1. wurtzite GaN in P63mc, Ir on Ga's site, charge -1, spin 3/2, about C3v symmetry: r2SCAN on HSE06 geometries net spin on all the Ga atoms 0.19 electrons, net spin on all the Ir atoms 1.93 electrons, net spin on all the N atoms 0.88 electrons